DFT results

Formula	Symmetry	Method	Remark	Result
RbMgVCl6	C2	HSE06	-	maximum absolute site-projected moment within V spheres 1.75 μB
Sm2NiMnO6	P21/c	HSE06	4f moments left out	maximum absolute site-projected moment within Mn spheres 2.71 μB; maximum absolute site-projected moment within Ni spheres 1.67 μB
Sr4MnTiO8	Cmmm	HSE06	-	maximum absolute site-projected moment within Mn spheres 2.59 μB
Fe(H2PO4)3	R-3c	HSE06	-	maximum absolute site-projected moment within Fe spheres 4.14 μB
LiPa2O5	C2/c	HSE06	-	maximum absolute site-projected moment within Pa spheres 0.39 μB
KSeF6	R-3m	HSE06	-	maximum absolute site-projected moment within Se spheres 0.16 μB; maximum absolute site-projected moment within F spheres 0.13 μB
RhO(PO4)	C2/c	HSE06	-	maximum absolute site-projected moment within Rh spheres 0.72 μB; maximum absolute site-projected moment within O spheres 0.66 μB
RbTl2F8	C2/m	HSE06	-	maximum absolute site-projected moment within F spheres 0.48 μB
Cs2Li2RhO4	Immm	HSE06	-	maximum absolute site-projected moment within Rh spheres 0.52 μB; maximum absolute site-projected moment within O spheres 0.17 μB
Li2CrV3O8	C2/c	HSE06	-	maximum absolute site-projected moment within Cr spheres 2.42 μB; maximum absolute site-projected moment within V spheres 1.42 μB
KMnCr2O8	P-1	HSE06	-	maximum absolute site-projected moment within Mn spheres 3.27 μB
Tl2AuF8	C2/m	HSE06	-	maximum absolute site-projected moment within Au spheres 0.60 μB
V4N3	I4/mmm	HSE06	-	maximum absolute site-projected moment within V spheres 1.21 μB
HgZnNi2F8	Cmmm	HSE06	-	maximum absolute site-projected moment within Ni spheres 1.76 μB
Ca2Co2B2P4O16(OH)2·4H2O	P-1	HSE06	-	maximum absolute site-projected moment within Co spheres 2.63 μB
Ca4NiCo3Si8O24	P1	HSE06	-	maximum absolute site-projected moment within Co spheres 2.64 μB; maximum absolute site-projected moment within Ni spheres 1.74 μB
TiVO4	C2	HSE06	-	maximum absolute site-projected moment within V spheres 0.79 μB
AgTi2Te4	P2/m	HSE06	-	maximum absolute site-projected moment within Ti spheres 0.87 μB
Sr3LaFe2Ta2O12	P1	HSE06	-	maximum absolute site-projected moment within Fe spheres 4.06 μB
cubic perovskite BaPaO3	-	HSE06	-	maximum absolute site-projected moment within Pa spheres 0.74 μB
CeRhAs	Pnma	HSE06	-	maximum absolute site-projected moment within Ce spheres 0.92 μB; maximum absolute site-projected moment within Rh spheres 0.11 μB
Li2CuScO4	I-4m2	HSE06	-	maximum absolute site-projected moment within Cu spheres 0.96 μB; maximum absolute site-projected moment within O spheres 0.10 μB
Tl2BiFeO6	C2/c	HSE06	-	maximum absolute site-projected moment within Fe spheres 4.03 μB
KFeMo2O8	C2/c	HSE06	-	maximum absolute site-projected moment within Fe spheres 4.08 μB